Simulation summary

| Compound | Symmetry | Functional | Volume [Å³ per atom] |
|---|---|---|---|
| K2HfSnS4 | P2/m | r2SCAN+rVV10 | 25 |
| Ba3AgSb2O9 | P-3m1, trigonal | r²SCAN | 14 |
| Fr2KMn2F7 | I4/mmm, tetragonal | r2SCAN+U | 18 |
| Na2PuS3 | C2/m, monoclinic | r²SCAN | 23 |